Calculated properties

TPSS run on MoPtRh2 [Pmm2], uniaxially strained by +2.25% along [010], zero transverse strain finished: calculated band gap = 0.00 eV
HSE run on BInN2 [P3m1], at the lattice parameters of GaBN2 finished: calculated band gap = 2.80 eV
vdW-DF2 run on In3Al2As2Sb3 [Cm] finished: calculated band gap = 0.00 eV
GGA-PBEsol run on Co5Mn [Cmmm] finished: calculated band gap = 0.00 eV
PBEsol+SOC run on Ge2SmZn2 [I4/mmm] finished: calculated band gap = 0.00 eV
r²SCAN+rVV10 run on ordered MgGe0.5Si0.5O3 [Cc], uniaxial strain ε = +1.2% along [001] finished: calculated band gap = 4.08 eV
DFT-LDA run on C6H10INO2 [P-1] finished: calculated band gap = 3.64 eV
HSE06+D3(BJ) run on triclinic tetrathiafulvalene (C6H4S4), at p = 1 GPa finished: calculated band gap = 2.49 eV
DFT-LDA run on Ca3Cr2O7 [I4/mmm] (remark: not the ground state) finished: calculated band gap = 0.00 eV
HSE06+D3(BJ) run on C18H10Cl2Sb2O4 [P21/c] finished: calculated band gap = 0.00 eV
evGW0@r²SCAN run on silicon carbide (SiC) [P3m1], +2% equibiaxial strain in (11-20) finished: calculated band gap = 2.55 eV; vs measured: unstrained SiC (6H, P63mc): band gap 2.86 eV (298 K, indirect)
optPBE-vdW run on Ba2TiPbO6 [P4/mmm] finished: calculated band gap = 0.00 eV
DFT-LDA run on Ba2SBr2 [R-3m] finished: calculated band gap = 3.00 eV
HSE run on Pd3Rh [Pmmm] finished: calculated band gap = 0.00 eV
GGA-PBEsol run on Mn4CoAl5 [P4/mmm] finished: calculated band gap = 0.00 eV
r²SCAN run on Sc2LiAgTe4 [Ima2] finished: calculated band gap = 0.62 eV
HSEsol+SOC run on 2H-tantalum disulfide, uniaxial strain ε = +2.4% along [1-100] finished: calculated band gap = 0.00 eV
PBEsol+D3(BJ) run on AsSe4Tl3Zn [P1] finished: calculated band gap = 0.17 eV
evGW0@PBEsol run on AlBiSe [Pnma] finished: calculated band gap = 1.15 eV
HSE run on ordered LaZnAl0.75In0.25 [Pm] finished: calculated band gap = 0.00 eV
HSE run on magnesium gallate (MgGa2O4) [Pnma] finished: calculated band gap = 4.85 eV
optB88-vdW run on carbon dioxide (CO2) [Pbcn] finished: calculated band gap = 6.54 eV
HSE06@PBE run on strontium zirconate (SrZrO3) [Cmcm] finished: calculated band gap = 5.42 eV
r²SCAN run on Hg3S2Te [Cc], atomic ordering with Cc symmetry finished: calculated band gap = 0.00 eV